- reaction Co(acac)2* + H* → Co(acac)* + Hacac* on Co/Si-terminated CoSi(100), Hacac: acetylacetone (enol), acac: acetylacetonate: RPBE//rev-vdW-DF2 (remark: DFT didn't follow the whole path) activation barrier from the separately adsorbed reactants 1.23 eV
- an isolated pair of neutral F and Ir atoms, lowest electronic state found, head-on collision, by centre-of-mass energy: scalar-relativistic r2SCAN (remark: not checked against measurements; lacks spin-orbit coupling, which matters here) distance of closest approach (at 1 eV) 1.421 Å, distance of closest approach (at 3 eV) 1.375 Å, distance of closest approach (at 10 eV) 1.272 Å, distance of closest approach (at 30 eV) 1.121 Å, distance of closest approach (at 100 eV) 0.907 Å, distance of closest approach (at 300 eV) 0.703 Å
- amorphous HfO2 film surface with an areal OH density of 6.7/nm², tetrakis(tert-butoxo)hafnium adsorbed on a full inhibitor layer of trimethoxy(propyl)silane (bound by Si(nPr)(OMe)3 + H* → SiC5H13O2* + CH4O; 2.5 per nm²), 1.19 nm² supercell: transition-state theory on optB88-vdW//r2SCAN+rVV10 (remark: not checked against measurements; crowded by its periodic images; one patch of a glass that a learned potential made; with estimated vibrations) log10 of the rate constant of molecular desorption in s⁻¹ (150 °C) 6.9, log10 of the rate constant of molecular desorption in s⁻¹ (250 °C) 9.6, log10 of the rate constant of molecular desorption in s⁻¹ (350 °C) 11.4
- Pd2PbBi (Cmc21), r2SCAN structure, axes b < a < c: LAK ballistic conductance per area (across the (111) plane) 0.373 ×10¹⁵ S/m²
- gas-phase dissociative ionization e⁻ + ZnMe2(thf) → ZnMe(thf) + CH3⁺ + 2 e⁻, thf: tetrahydrofuran: B2GP-PLYP-D3(BJ)//ωB97X-D3(BJ) (remark: not checked against measurements) thermochemical threshold energy at 0 K 12.91 eV
- (0001)-oriented α-Al2O3 with its surface hydroxylated to 15.3 bridging OH per nm², Hf atom (in C6H17HfN2O; bonded to O and 2 N, and to 3 O of the surface) of the adsorbed product of the step O-Hf(NEtMe)3* + H2O → O-Hf(NEtMe)2(OH)* + HNEtMe (earlier: Hf(NEtMe)4 binds at O-H and loses NEtMe as HNEtMe), at a coverage of 0.73/nm²: HSE06 ΔSCF on r2SCAN+rVV10 geometries (remark: its lab check passed, but had no case like this; its calibration, in a metal, may not carry over; the product may have lower forms; less sure for a transition metal in a compound) core-level Hf 4f7/2 binding energy (from the vacuum level of the adsorbate-free surface, calibrated to one measured line) 19.49 eV
- clean (110)-oriented RuAl surface, F atom (bonded to Al and Ru of the surface) of reacted ClF3 (split into Cl (on Al and Ru), F (on Al and Ru) and 2 × F (on Al)), at a coverage of 1.00/nm²: PBEsol ΔSCF on r2SCAN+rVV10 geometries (remark: not checked against measurements; other products may be lower) core-level F 1s binding-energy shift (relative to F bonded to Cl in gaseous ClF3, the mean over its unlike such atoms, after adding the adsorbate-free surface's work function) -4.15 eV
- α-AlF3(11-20) slab, reaction Al* + F* + HNMe2(g) → Al(NMe2)* + HF(g) at a top Al atom (originally bonded to 5 F), 1.39 nm² surface cell: rev-vdW-DF2//r2SCAN+rVV10 (remark: not checked against measurements) reaction energy of the ligand's uptake 0.62 eV
- 5-layer stack of InSe in AbbA BccB CaaC AbbA BccB stacking, stacking order: bottom → top, anions: uppercase: rev-vdW-DF2 with spin-orbit coupling (remark: not checked against measurements) valence band maximum relative to the vacuum above (at 0.12 of the way from Γ to K) -5.565 eV, share of the valence band maximum on layer 1 from the bottom 11 %, share of the valence band maximum on layer 2 from the bottom 23 %, share of the valence band maximum on layer 3 from the bottom 30 %, share of the valence band maximum on layer 4 from the bottom 24 %, share of the valence band maximum on layer 5 from the bottom 12 %
- zinc-blende GaAs (F-43m), Au on Ga's site, in the growth that favours it most, with chemical potentials relative to the elements of 0 eV for Au and -0.83 eV for Ga: r2SCAN with HSE06 band edges (remark: a lower state may be missing; not checked against measurements) formation energy with Fermi level at valence band top (charge 0) 1.50 eV
- amorphous SiO2 film surface with an areal OH density of 4.1/nm², reaction O-H* + HfCp(NMe2)3 → O-Hf(C5H5)(NMe2)2* + HNMe2 (HfCp(NMe2)3 = (cyclopentadienyl)tris(dimethylamido)hafnium) at a full inhibitor layer of butyltrihydroxysilane (bound by Si(nBu)(OH)3 + H* → SiC4H11O2* + H2O; 2.8 per nm²), less one molecule per cell,, 1.45 nm² periodic slab, gas held at 10 Pa: transition-state theory on HSE06-D3(BJ)//r2SCAN+rVV10 (remark: not checked against measurements; one patch of a glass that a learned potential made; the slab has a lower form; with estimated vibrations) log10 of the net rate per site in s⁻¹, ignoring competing reactions (150 °C) 4.1, log10 of the net rate per site in s⁻¹, ignoring competing reactions (250 °C) 3.5, log10 of the net rate per site in s⁻¹, ignoring competing reactions (350 °C) 2.2
- neutral complex [Ag(HSO4)(H2O)3] in water, roughly tetrahedral, singlet, ligand bound by 1 sulfuryl O, protonated at sulfuryl O; ligand, in any protonation state: sulfate: ωB97M-V/SMD//B3LYP-D4 with no outer waters Wiberg bond order from Ag to the ligand's sulfuryl O 0.08, lowest Wiberg bond order from Ag to water 0.06, highest Wiberg bond order from Ag to water 0.14
- gas-phase dissociative ionization e⁻ + SH(OiPr) → S(OiPr)⁺ + H + 2 e⁻: CCSD(T)//ωB97X-D3(BJ) (remark: not checked against measurements) thermochemical threshold energy at 0 K 11.71 eV
- In-Ga-Zn oxide (amorphous, 1:1:2 metal atomic ratio), Zn atom (neighbours O at 1.87, 1.87 and 2.07 Å; H at 1.81 Å; nearest metal In at 2.93 Å; 1.81 Å from the defect) at an O vacancy holding one H (charge +1; as H on metal; the missing O was bonded to 3 In and 1 Zn; nearest metals Zn at 1.9 Å, In at 2.2 Å, In at 2.3 Å, In at 2.7 Å and Zn at 3.6 Å): HSE06 on r2SCAN geometries (remark: such values missed their lab check; a learned potential made the glass; includes a lasting rearrangement of the glass) quadrupole coupling C_Q of ⁶⁷Zn -42.1 MHz, field-gradient asymmetry η 0.71
- Zr2Al2O7 (amorphous), reaction Zr-O + H2O → Zr-OH + H-O of one molecule with one Zr-O bond, at the product geometry, for one 2.06 Å bond chosen as representative, which had 8 O around the attacked Zr and 3 Zr around the leaving O, at 111° and 121° to the bond: r2SCAN+rVV10 (remark: a learned potential made the glass; other bonds change too; the attacked bond doesn't fully break) distance from the attacked Zr to the leaving O 2.12 Å, distance from the attacked Zr to the molecule's O 2.16 Å, distance from the molecule's O to the transferred H 3.35 Å, distance from the leaving O to the transferred H 0.98 Å
- [Fe(C6H5N3)(H2O)5]²⁺(aq) ⇌ [Fe(C6H4N3)(H2O)5]⁺(aq) + H⁺(aq), ligand, in any protonation state: benzotriazole: LC-ωPBE-D3(BJ)/SMD//B3LYP-D4 with no outer waters and a literature proton hydration energy (remark: the same calculation in ωB97M-V/SMD missed its lab check; the method's mean absolute error on like measurements is 4.1 log units) pKa at 25 °C 8.5
- ZrO2 (amorphous), reaction Zr-O + H2O → Zr-OH + H-O of one molecule with one Zr-O bond, one typical bond, r = 2.05 Å, θ(Zr–O–Zr) = 98°/140° to it, nearest neighbors of attacked Zr: 7 O, of leaving O: 3 Zr: PBE0-D3(BJ) on r2SCAN+rVV10 geometries (remark: not checked against measurements; a learned potential made the glass; other bonds change too; the search is unsure in glasses with a metal) energy of the molecule beside the bond before it reacts (relative to the free gas and the empty glass) 1.51 eV
- LaPd2Sb2 (No. 129), DFT-r2SCAN optimised crystal structure: LAK + Boltzmann transport with a constant relaxation time (remark: the same calculation in r2SCAN missed its lab check on Hall coefficients for a constant mean free path) ordinary weak-field Hall coefficient at 295 K (negative if electron-like) (field along a) 5.96 ×10⁻¹⁰ m³/C, ordinary weak-field Hall coefficient at 295 K (negative if electron-like) (field along c) -1.59 ×10⁻¹⁰ m³/C, ordinary weak-field Hall coefficient at 295 K (negative if electron-like) (averaged over directions) 3.44 ×10⁻¹⁰ m³/C
- substitutional defect Cu_Ga in an unsupported GaS sheet one monolayer thick: r2SCAN+rVV10 (remark: not checked against measurements) formation energy when neutral (from fcc Cu and solid Ga) 1.89 eV
- the reaction AlCl* → Al* + Cl* on Al-terminated Al3Ti(110): rev-vdW-DF2 (remark: this method puts whole depositions too far uphill) reaction energy (each species adsorbed separately) 0.28 eV
- solid Pb(Me)4, molecular crystal, space group Pa-3, 8 formula units per primitive cell: PBE0-D4//rev-vdW-DF2 (remark: the same calculation in rev-vdW-DF2 missed its lab check on differences between like compounds; the crystal has an imaginary mode) static sublimation energy (no vibrations) 56.0 kJ/mol, sublimation enthalpy at 298 K 48.5 kJ/mol, D4 dispersion part of the static sublimation energy 61.7 kJ/mol
- amorphous InGaZnO4 (cooled at 270 K/ps), O atom (of a hydroxyl; neighbours In at 2.15 Å (which has 6 O), In at 2.23 Å (5 O); H at 0.963 Å; 0.96 Å from the defect) at interstitial H (charge -1; as a hydroxyl; nearest metals In at 2.7 Å, In at 2.8 Å, Ga at 3.2 Å, In at 3.5 Å and Zn at 3.5 Å): LAK on r2SCAN geometries (remark: such values missed their lab check; a learned potential made the glass; it may ionize in a larger cell; metals trap two of the electrons, and in HSE06 such forms are almost never as stable as charge +1) quadrupole coupling C_Q of ¹⁷O -7.45 MHz, field-gradient asymmetry η 0.58
- O-vacancy defect near the interface of an amorphous HfO2 film on amorphous In3GaZn2O8, 0.1 Å into the amorphous HfO2 from interface 1, total charge +2, reaction: H in the O vacancy + H on a nearby anion → the vacancy + H2: HSE (remark: one path at one site in one model; the products have a lower arrangement; not checked against measurements) reverse barrier 0.24 eV, reaction energy (final less initial state) 0.33 eV
- Si3≡C• dangling bond near the Al2O3/4H-SiC(0001) interface, depth 1.0 Å in the 4H-SiC, Al2O3 on C-face (000-1), interface 2: HSE (remark: one site in one model) net spin moment (charge state +1) 0.00 μB, length of the C atom's shortest bond, to Si (charge state +1) 1.855 Å, intrinsic atomic orbital (IAO) charge of the C atom (charge state +1) -0.60 e
- O-covered Ir(111) (0.25 ML, fcc sites, 2×2), C atom (bonded to 3 H and N; C-N 1.45 Å; one of 4 alike) of intact adsorbed HfCp(NMe2)3, at a coverage of 0.98/nm²: RPBE ΔSCF on r2SCAN+rVV10 geometries (remark: not checked against measurements; the hole is probably overscreened in this small cell; a charge-transfer final state, so the main line may lie higher) core-level C 1s binding-energy shift (relative to C bonded to 3 H and N in gaseous HfCp(NMe2)3, after adding the adsorbate-free surface's work function) 0.36 eV
- P21/c ZrO2 with 6.25% of the cations replaced by Ti, 0% biaxial strain relative to the polar phase's (001) plane, lowest-energy orientation for this phase, one Zr30Ti2O64 SQS cell: r²SCAN (remark: not checked against measurements) energy relative to the polar Pca21 film -42.8 meV per formula unit
- decomposition SiHCl* → SiCl* + H* over Si-terminated PtSi(011), indexed with b < a < c: rev-vdW-DF2 (remark: not checked against measurements) reaction energy (each species adsorbed separately) -0.47 eV
- dissociation of SiH2I2* into SiHI2* and H* on the Si-terminated (112) surface of tetragonal MoSi2 precovered with 16.9 Si/nm², surface cell area 1.24 nm²: r2SCAN+rVV10//rev-vdW-DF2 (remark: the same calculation in rev-vdW-DF2 missed its lab check on clean surfaces' barriers; the layer has a lower arrangement that the search missed; the surface itself rearranges; counts from the reactant's rearranged layer; a lower path, on which other bonds change too, may exist) energy of the transition state relative to the gas-phase reactant -0.31 eV
- In-Ga-Zn oxide (amorphous, 5:1:6 metal atomic ratio), Zn atom (bonded to 4 O; to 5 O without the defect; 2.00 Å from the defect) at an O vacancy (charge +2; the missing O was bonded to 2 In and 2 Zn; nearest metals Zn at 2.0 Å, Zn at 2.4 Å, In at 2.4 Å, In at 2.7 Å and Zn at 3.0 Å): HSE06 on r2SCAN geometries (remark: such values missed their lab check; a learned potential made the glass; the sign means little, as η is near 1) quadrupole coupling C_Q of ⁶⁷Zn 26.1 MHz
- pre-reaction complex of the gas-phase protolysis RhCl(PF3)2 + HCOOH → Rh(HCOO)(PF3)2 + HCl, singlet state: PW6B95-D3(BJ)//ωB97X-D3(BJ) (remark: not checked against measurements) enthalpy at 298 K relative to the separated reactants -120.8 kJ/mol
- In-Ga-Zn oxide (amorphous, 3:1:2 metal atomic ratio), O atom (of a hydroxyl; neighbours In at 2.14 Å (which has 6 O), In at 2.31 Å (6 O), In at 2.46 Å (6 O); H at 0.977 Å; 0.98 Å from the defect) at interstitial H (charge +1; as a hydroxyl; nearest metals In at 2.6 Å, In at 2.7 Å, In at 2.8 Å, Ga at 2.8 Å and In at 2.9 Å): HSE06 on r2SCAN geometries (remark: such values missed their lab check; a learned potential made the glass) quadrupole coupling C_Q of ¹⁷O -5.46 MHz, field-gradient asymmetry η 0.55
- near-interface dangling-bond defect on a Si atom bonded to three other Si atoms, in HfO2/SiO2 on (001) silicon, 0.6 Å into the Si from interface 4, the lower (001) face of Si against SiO2, total charge 0, reaction: Si• + NH3 → Si-NH2 + H: r2SCAN+rVV10 + transition-state theory with a kT/h prefactor (remark: one path at one site in one model; the released atom ends up bonded, not free; the bonds that change differ from those named; not checked against measurements) log10 of the zero-point-corrected forward rate per second (at 125 °C) -0.9, log10 of the zero-point-corrected forward rate per second (at 400 °C) 5.0